IrCo<sub>5</sub>V<sub>2</sub>Ti<sub>4</sub> [Cm] / DFT-PBEsol / mean interatomic distance between titanium and its 14 nearest neighbouring atoms: 2.722 Å / mean interatomic distance between vanadium and its 14 nearest neighbouring atoms: 2.717 Å
Hf3TiRu2 [Amm2] / DFT (r2SCAN) / mean interatomic distance between titanium and its 14 nearest neighbouring atoms: 3.043 Å
Ag<sub>6</sub>TiZr<sub>2</sub>Hf<sub>3</sub> [Cmm2] / DFT (r2SCAN) / mean interatomic distance between titanium and its 14 nearest neighbouring atoms: 3.126 Å
Ir<sub>6</sub>Mo<sub>2</sub>TiHf<sub>7</sub> [C2] / DFT (r2SCAN) / mean interatomic distance between titanium and its 14 nearest neighbouring atoms: 2.977 Å / mean interatomic distance between hafnium and its 14 nearest neighbouring atoms: 2.998 Å